DFT results

[r2SCAN+rVV10 with HSE06 band edges] Ni3Sn4 (001) [C2/m]/SrHfO3 (010) [Pnma] contact (remark: this method failed a lab check: a barrier's change between two metals on one substrate): ΦBn = 1.94 eV, ΦBp = 3.80 eV
[r2SCAN with HSE06 band edges] Pt on GaSb(110) (remark: this method failed a lab check: a barrier's change between two contacts on one III–V crystal; this method failed a lab check: a barrier's change between two nitrides or other such compounds on Si or Ge): ΦBn = 0.409 eV, ΦBp = 0.128 eV
[r2SCAN+rVV10 with HSE06 band edges] Li (110) deposited on fluorite-type CaF2 (110): ΦBn = 2.01 eV
[r2SCAN+rVV10 with HSE06 band edges] Ba2Nb5O9 (001) [P4/mmm]/NaBr (100) [Fm-3m] contact (remark: this method failed a lab check: a barrier's change between two metals on one substrate): ΦBn = 2.53 eV, ΦBp = 2.81 eV
[r2SCAN+rVV10 with HSE06 band edges] Al (100) [Fm-3m]/AgLaOS (001) [P4/nmm] contact, lattice match 4 (remark: this method failed a lab check: a barrier's change between two metals on one substrate): ΦBn = 1.65 eV, ΦBp = 0.748 eV
[r2SCAN+rVV10 with HSE06 band edges] TaIr3 (100) [Pm-3m]/CaZrO3 (010) [Pnma] contact (remark: this method failed a lab check: a barrier's change between two metals on one substrate): ΦBn = 2.08 eV, ΦBp = 3.56 eV
[r2SCAN+rVV10 with HSE06 band edges] SrSn (010) [Cmcm]/AlN (10-10) [P63mc] contact (remark: this method failed a lab check: a barrier's change between two metals on one substrate): ΦBn = 2.51 eV, ΦBp = 3.13 eV
[r2SCAN+rVV10 with HSE06 band edges] Co2Si (001) [Pnma]/C (110) [Fd-3m] contact, lattice match 3 (remark: this method failed a lab check: a barrier's change between two metals on one substrate): ΦBn = 4.29 eV, ΦBp = 1.02 eV
[r2SCAN+rVV10 with HSE06 band edges] IrO2 (100) [P42/mnm]/BaZrO3 (100) [Pm-3m] contact, lattice match 2 (remark: this method failed a lab check: a barrier's change between two metals on one substrate): ΦBn = 2.89 eV, ΦBp = 1.79 eV
[r2SCAN+rVV10 with HSE06 band edges] Zr5Ge3 (10-10) [P63/mcm]/ThO2 (110) [Fm-3m] contact, lattice match 2 (remark: this method failed a lab check: a barrier's change between two metals on one substrate): ΦBn = 1.07 eV, ΦBp = 4.96 eV
[r2SCAN with hybrid band edges] a-Hf0.6Nd0.4O1.1N0.47 in contact with 4H-SiC (remark: a learned potential made the glass; this method failed a lab check: barrier for electrons; 4f levels left out): CBO (insulator minus the semiconductor) = -0.147 eV
[r2SCAN with HSE06 band edges] ZnTe (001) contacted by Na (remark: this method failed a lab check: a barrier's change between two contacts on one III–V crystal; this method failed a lab check: a barrier's change between two nitrides or other such compounds on Si or Ge): ΦBn = 0.268 eV, ΦBp = 1.69 eV
[r2SCAN+rVV10 with HSE06 band edges] MoSi2 (101) [I4/mmm]/GeO2 (110) [P42/mnm] contact, lattice match 3 (remark: this method failed a lab check: a barrier's change between two metals on one substrate): ΦBn = 0.383 eV, ΦBp = 3.37 eV
[r2SCAN+rVV10 with HSE06 band edges] Au (100) [Fm-3m]/GaAs (100) [F-43m] contact, lattice match 3 (remark: this method failed a lab check: a barrier's change between two metals on one substrate): ΦBn = 1.14 eV, ΦBp = 0.169 eV [experiment: Au on GaAs: Schottky barrier for electrons = 0.9 eV (300 K, n-type, vacuum-cleaved surface, photoelectric), Schottky barrier for holes = 0.48 eV (298 K, vacuum-cleaved surface, capacitance intercept)]
[r2SCAN+rVV10 with HSE06 band edges] PrPt2 (100) [Fd-3m]/SrHBr (001) [P4/nmm] contact (remark: this method failed a lab check: a barrier's change between two metals on one substrate; 4f levels left out): ΦBn = 1.54 eV, ΦBp = 3.24 eV
[r2SCAN+rVV10 with HSE06 band edges] ScSb (100) [Fm-3m]/BeSe (100) [F-43m] contact (remark: this method failed a lab check: a barrier's change between two metals on one substrate): ΦBn = 1.91 eV, ΦBp = 1.43 eV